r²SCAN+D4 run on GaInTe₄Zn (I4̄) (remark: doubtful) finished: total (electronic + ionic) dielectric constant = 11.8